DFT results

With optB88-vdW//r2SCAN+rVV10, we obtain for the reaction O-H* + Ru(EtCp)2 → O-Ru(EtCp)* + EtCpH (Ru(EtCp)2 = bis(ethylcyclopentadienyl)ruthenium) at a full inhibitor layer of butyltrihydroxysilane (bound by Si(nBu)(OH)3 + H* → SiC4H11O2* + H2O; 2.8 per nm²), less one molecule per cell, on amorphous SiO<sub>2</sub> surface bearing 4.1 OH groups per nm² (lateral cell area: 1.45 nm²) (remark: not checked against measurements; an unconfirmed saddle; one patch of a glass that a learned potential made; the slab has a lower form) an energy of the transition state with respect to the separated reactants of 0.64 eV and a surface reaction barrier starting from the adsorbed state of 2.03 eV.
With r2SCAN+rVV10, we obtain for the reaction Hf(NO3)4 → HfN4O12* (with its ring open) at a full inhibitor layer of acetic acid (bound by AcOH → C2H3O2* + ½ H2; 6.7 per nm²), less one molecule per cell, on bare (111) face of copper (lateral cell area: 1.48 nm²) (remark: not checked against measurements; the inhibitors move aside, over an unknown barrier; the top may be a constrained point on the way into the layer) an energy of the transition state with respect to the separated reactants of -0.78 eV and a surface reaction barrier starting from the adsorbed state of 0.09 eV.
Calculations on the reaction O-H* + Ru(EtCp)2 → O-Ru(EtCp)* + EtCpH (Ru(EtCp)2 = bis(ethylcyclopentadienyl)ruthenium) on amorphous Al2O3 with 7.2 OH per nm² (1.11 nm² cell) with optB88-vdW//r2SCAN+rVV10 (remark: r2SCAN+rVV10 missed its lab check on barriers; one patch of a glass that a learned potential made; the slab has a lower form) yield an energy of the transition state with respect to the separated reactants of 0.53 eV.
Calculations on the reaction O-H* + Hf(NMe2)4 → O-Hf(NMe2)3* + HNMe2 (Hf(NMe2)4 = tetrakis(dimethylamido)hafnium) at a full inhibitor layer of pyrrole (bound by pyrrole + OH* → C4H4N* + H2O; 3.3 per nm²), less one molecule per cell, on amorphous HfO<sub>2</sub> surface bearing 6.7 OH groups per nm² (lateral cell area: 1.19 nm²) with r2SCAN+rVV10 (remark: not checked against measurements; one patch of a glass that a learned potential made; the top may be a constrained point on the way into the layer) yield an energy of the transition state with respect to the separated reactants of -1.10 eV and an E<sub>TS</sub>(inhibited) − E<sub>TS</sub>(uninhibited), each at its best site of 0.95 eV.
Calculations on the reaction Ru(C6H6)(chd) → C12H13Ru* + H* (by C-H scission; Ru(C6H6)(chd) = (benzene)(1,3-cyclohexadiene)ruthenium) at a full inhibitor layer of aniline (bound by aniline → C6H6N* + ½ H2; 1.9 per nm²), less one molecule per cell, on bare (0001) face of ruthenium (lateral cell area: 1.57 nm²) with rev-vdW-DF2//r2SCAN+rVV10 (remark: not checked against measurements; an unconfirmed saddle) yield an energy of the transition state with respect to the separated reactants of -1.95 eV, a surface reaction barrier starting from the adsorbed state of 0.44 eV and an E<sub>TS</sub>(inhibited) − E<sub>TS</sub>(uninhibited), each at its best site of 0.67 eV.
Calculations on the reaction O-[C3H9Si]* + MoCl5 → O-MoCl4* + [C3H9Si]Cl at a full inhibitor layer of (dimethylamino)trimethylsilane (bound by SiMe3(NMe2) + H* → SiC3H9* + C2H7N; 3.0 per nm²), less one molecule per cell, on hydroxylated (-111) surface of monoclinic ZrO<sub>2</sub>, with 4.5 bridging OH groups per nm² (lateral cell area: 1.33 nm²) with optB88-vdW//r2SCAN+rVV10 (remark: not checked against measurements; an unconfirmed saddle; other bonds change too) yield an energy of the transition state with respect to the separated reactants of -0.77 eV and a surface reaction barrier starting from the adsorbed state of 1.21 eV.
Calculations on the reaction [C7H5O2]* + HfCl4 → Cl* + [C7H5O2]HfCl3 at a full inhibitor layer of benzoic acid (bound by PhCOOH + NH2* → C7H5O2* + NH3; 4.3 per nm²) on a-Si<sub>3</sub>N<sub>4</sub> with 4.3 NH<sub>2</sub>/nm² and 4.3 NH/nm² (lateral cell area: 1.16 nm²) with r2SCAN+rVV10 (remark: not checked against measurements; a higher saddle may lie on the way; its edge-sharing tetrahedra may be unusually reactive; one patch of a glass that a learned potential made; the slab has a lower form) yield an energy of the transition state with respect to the separated reactants of 2.37 eV and a surface reaction barrier starting from the adsorbed state of 2.78 eV.
With RPBE//r2SCAN+rVV10, we obtain for the reaction C4H9* + NH3 → C4H10 + NH2* at a full inhibitor layer of butanethiol (bound by BuSH → C4H9* + S* + ½ H2; 2.7 per nm²) on bare (110) face of tungsten (lateral cell area: 1.48 nm²) (remark: r2SCAN+rVV10 missed its lab check on layers' densities and losses) an energy of the transition state with respect to the separated reactants of 1.00 eV, a reaction energy to the adsorbed products, relative to the separated reactants of -1.16 eV, a ΔE<sub>r</sub> for non-interacting reactants going to non-interacting products of -1.48 eV and a desorption energy E<sub>des</sub> of the gas-phase product of -0.32 eV.
With rev-vdW-DF2 on r2SCAN+rVV10 geometries, we obtain for the reaction Si-O + NH3 → Si-NH2 + H-O of one molecule with one Si-O bond in amorphous Si4O5N2 (at one 1.67 Å bond picked for a low transition state and for a low product, with the attacked Si bonded to 3 O and 1 N, and the leaving O to 2 Si at an angle of 91° to the bond) (remark: barely checked against measurements; a learned potential made the glass; probably about 0.2 eV too low, to judge by coupled cluster on molecules; the highest of 2 saddles) a transition-state energy relative to the gas-phase molecule and pristine glass of 0.47 eV.
Calculations on the reaction Mo(PhEt)2 → Mo(PhEt)* + PhEt* (Mo(PhEt)2 = bis(ethylbenzene)molybdenum) at a full inhibitor layer of trimethoxy(propyl)silane (bound by Si(nPr)(OMe)3 → SiC5H13O2* + CH3O*; 1.7 per nm²) on TiN (100), bare (lateral cell area: 1.78 nm²) with rev-vdW-DF2//r2SCAN+rVV10 (remark: not checked against measurements; from a constrained structure, not a true saddle) yield an energy of the transition state with respect to the separated reactants of 4.35 eV, a surface reaction barrier starting from the adsorbed state of 4.84 eV and an E<sub>TS</sub>(inhibited) − E<sub>TS</sub>(uninhibited), each at its best site of 4.14 eV.
Calculations on the reaction Si-C + NH3 → Si-NH2 + H-C of one molecule with one Si-C bond in hydrogenated amorphous silicon carbonitride (SiCN:H) with 39% H (modelled as Si36N22C28H54) (at one 1.89 Å bond picked for a low product, with the attacked Si bonded to 1 H, 1 N and 2 C, and the leaving C to 1 H and 3 Si at angles of 90°, 110° and 146° to the bond) with r2SCAN on r2SCAN+rVV10 geometries (remark: barely checked against measurements; the glass is a bond-switching model; probably about 0.2 eV too low, to judge by coupled cluster on molecules) yield a transition-state energy relative to the gas-phase molecule and pristine glass of 1.67 eV and a barrier height from the molecule's lowest-energy configuration adjacent to the bond of 1.93 eV.
With r2SCAN+rVV10, we obtain for the reaction Mo(NMe2)4 → Mo(NMe2)3* + NMe2* (with further changes of bonds; Mo(NMe2)4 = tetrakis(dimethylamido)molybdenum) on native oxide of Co metal (wurtzite CoO(0001) model, 5.7 bridging OH groups per nm²) (lateral cell area: 1.40 nm²) (remark: this method missed its lab check on barriers) an energy of the transition state with respect to the separated reactants of -1.24 eV.
With PBE0-D3(BJ) on r2SCAN+rVV10 geometries, we obtain for the reaction Si-O + H2O → Si-OH + H-O of one molecule with one Si-O bond in methylated silica glass (SiCOH) with equal numbers of methyl groups and Si atoms (simulation cell Si<sub>22</sub>C<sub>22</sub>O<sub>33</sub>H<sub>66</sub>) (single site chosen for a low-energy TS and product: bond length 1.65 Å, Si under attack bound to 3 O and 1 C, departing O bound to 2 Si with a bond angle of 128°) (remark: barely checked against measurements; the glass is a bond-switching model; probably about 0.2 eV too low, to judge by coupled cluster on molecules) a transition-state energy relative to the gas-phase molecule and pristine glass of 1.14 eV and a barrier height from the molecule's lowest-energy configuration adjacent to the bond of 1.50 eV.
With optB88-vdW//r2SCAN+rVV10, we obtain for the reaction Ru(EtCp)2 → C14H17Ru* + H* (by C-H scission; Ru(EtCp)2 = bis(ethylcyclopentadienyl)ruthenium) at a full inhibitor layer of ethanol (bound by EtOH → C2H5O* + ½ H2; 5.4 per nm²) on bare Co(0001) (1.47 nm² cell) (remark: not checked against measurements; an unconfirmed saddle; the inhibitors move aside, over an unknown barrier) an energy of the transition state with respect to the separated reactants of 1.95 eV, a surface reaction barrier starting from the adsorbed state of 2.74 eV and an E<sub>TS</sub>(inhibited) − E<sub>TS</sub>(uninhibited), each at its best site of 2.40 eV.
With rev-vdW-DF2 on r2SCAN+rVV10 geometries, we obtain for the reaction Si-C + HF → Si-F + H-C of one molecule with one Si-C bond in OSG network (SiCOH) of composition Si<sub>32</sub>C<sub>16</sub>O<sub>48</sub>H<sub>32</sub> whose bridging units are 25% CH<sub>2</sub> (site selected as typical, Si–C distance 1.86 Å, first shell of 2 O and 2 C for the attacked Si, 2 H and 2 Si for the leaving C, Si–C–neighbor angles 107°, 110°, 115°) (remark: barely checked against measurements; the glass is a bond-switching model; probably about 0.2 eV too low, to judge by coupled cluster on molecules) a transition-state energy relative to the gas-phase molecule and pristine glass of 1.55 eV and a barrier height from the molecule's lowest-energy configuration adjacent to the bond of 2.01 eV.
Calculations on the reaction [C2H5O]* + Ru(tmm)(CO)3 → [C2H5O]Ru(tmm)(CO)2* + CO (Ru(tmm)(CO)3 = tricarbonyl(trimethylenemethane)ruthenium) at a full inhibitor layer of ethanol (bound by EtOH + OH* → C2H5O* + H2O; 4.1 per nm²), less one molecule per cell, on amorphous TiO<sub>2</sub> surface bearing 4.1 OH groups per nm² (lateral cell area: 1.46 nm²) with rev-vdW-DF2//r2SCAN+rVV10 (remark: not checked against measurements; an unconfirmed saddle; one patch of a glass that a learned potential made) yield an energy of the transition state with respect to the separated reactants of 1.20 eV and a surface reaction barrier starting from the adsorbed state of 1.72 eV.
With r2SCAN on r2SCAN+rVV10 geometries, we obtain for the reaction Si-C + H2O → Si-OH + H-C of one molecule with one Si-C bond in a-SiBCN containing 8 at.% H (Si<sub>28</sub>B<sub>24</sub>N<sub>54</sub>C<sub>8</sub>H<sub>10</sub> cell) (site selected as typical, Si–C distance 1.81 Å, first shell of 2 N and 2 C for the attacked Si, 2 B and 2 Si for the leaving C, Si–C–neighbor angles 81°, 104°, 132°) (remark: barely checked against measurements; the glass is a bond-switching model; other bonds change too; this glass's gap and easiest reactions may be those of defects; probably about 0.2 eV too low, to judge by coupled cluster on molecules; the attacked bond doesn't fully break) a transition-state energy relative to the gas-phase molecule and pristine glass of 2.54 eV and a barrier height from the molecule's lowest-energy configuration adjacent to the bond of 3.07 eV.
With optB88-vdW//r2SCAN+rVV10, we obtain for the reaction Ru(EtCp)2 → Ru(EtCp)* + EtCp* (Ru(EtCp)2 = bis(ethylcyclopentadienyl)ruthenium) at a full inhibitor layer of butylphosphonic acid (bound by BuPO3H2 → PC4H10O3* + ½ H2; 5.9 per nm²), less one molecule per cell, on bare (110) face of molybdenum (lateral cell area: 1.54 nm²) (remark: not checked against measurements; a surface atom is drawn up, over an unknown barrier; from a constrained structure, not a true saddle; its electronic state is in doubt; the reference layer relaxed to a lower form) an energy of the transition state with respect to the separated reactants of 7.97 eV, a surface reaction barrier starting from the adsorbed state of 8.83 eV and an E<sub>TS</sub>(inhibited) − E<sub>TS</sub>(uninhibited), each at its best site of 10.15 eV.
Calculations on the reaction Si-CH3 + H2O → Si-OH + CH4 of one molecule with one Si-CH3 bond in organosilicate glass (SiCOH) with CH3/Si = 2/3 (Si<sub>27</sub>C<sub>18</sub>O<sub>45</sub>H<sub>54</sub> model) (site selected as typical, Si–C distance 1.84 Å, first shell of 3 O and 1 C for the attacked Si, 3 H and 1 Si for the leaving C, Si–C–neighbor angles 110°, 111°, 111°) with rev-vdW-DF2 on r2SCAN+rVV10 geometries (remark: barely checked against measurements; the glass is a bond-switching model; probably about 0.2 eV too low, to judge by coupled cluster on molecules) yield a transition-state energy relative to the gas-phase molecule and pristine glass of 1.73 eV and a barrier height from the molecule's lowest-energy configuration adjacent to the bond of 2.08 eV.